crystal, space group, system, functional, remark, result
Y2Si3O3N4, P-421m, -, r2SCAN, -, density 4.30 g/cm³; formation energy ΔEcp relative to the most competing phases 27 meV per atom; cohesive energy (E_coh) 6.48 eV atom⁻¹
ThFe4Co, P-6m2, -, r2SCAN, -, enthalpy of formation 0.0 eV atom⁻¹
YZrGa3, Cmcm, -, r2SCAN, -, weighted surface energy of the Wulff shape 1.15 J/m^2; area fraction of the dominant facet family in the Wulff shape 48 %; equilibrium morphology flatness 1.02; elongation of the equilibrium morphology 1; Wulff shape sphericity Ψ 0.94; energy of formation for a particle 5 nanometres in size -0.368 eV atom⁻¹
olivine-type cadmium orthogermanate, Pnma, -, HSEsol, -, enthalpy of formation -1.5 eV atom⁻¹
La4Ni2Ru, I-42d, -, r2SCAN, -, rigidity modulus 11 GPa; elastic modulus (E) 30 GPa
CsKPb2Cl6, Amm2, -, r2SCAN+rVV10, -, density 3.93 g/cm³; formation energy ΔEcp relative to the most competing phases 50 meV per atom; cohesive energy (E_coh) 3.35 eV atom⁻¹
La3Co2Ga3, C2/m, interstitial H (H_i), r2SCAN, -, binding energy (BE) of one additional H atom 0.42 eV; partial atomic volume of a single added H atom 5.5 Å^3; H-induced change in net cell magnetic moment (one atom added) 0.75 Bohr magnetons
NdIO5, C2/c, F substitutional on O (F_O), "derived from HSE06, and from the study of a defect (r2SCAN, against HSE06's band edges)", -, formation energy of the ionized donor at the CBM 2.23 eV
ilmenite-type ZnTiO3, R-3, "(0001) surface, slab: large", r2SCAN, -, adsorption energy of H from the exchange-correlation functional chosen for this run 0.84 eV
AgGeSiP3, Cc, (101) facet, r2SCAN, -, surface energy per unit area 0.7 J/m^2
nickel(II) arsenate, Cmce, (130) facet, r2SCAN+U, with the H2O split, cation-site H2O adsorption energy -2.39 eV
Y3HgSe2, Immm, -, r2SCAN+rVV10, -, elongation of the equilibrium morphology 1.01; equilibrium morphology flatness 1.018; area fraction of the dominant facet family in the Wulff shape 52 %; weighted surface energy of the Wulff shape 0.94 J/m^2; energy of formation for a particle 5 nanometres in size -1.368 eV atom⁻¹; Wulff shape sphericity Ψ 0.85
Li4CuAgGe2, R-3m, -, r2SCAN+rVV10, -, density 5.10 g/cm³; formation energy ΔEcp relative to the most competing phases 17 meV per atom; cohesive energy (E_coh) 3.04 eV atom⁻¹; total DOS at the Fermi energy 0.14 per eV per atom
Mn2Pd6Cu, P42/mnm, -, "r2SCAN, for its lowest face", -, surface formation energy per unit area 1.53 J/m^2; Φ 4.78 eV
CuInSn3S8, R3m, (10-11) facet, r2SCAN+rVV10, may be polar, surface energy per unit area 0.6 J/m^2
MgBe15Sn16P32, P-4, (112) facet, r2SCAN, may be polar, surface energy per unit area 1.0 J/m^2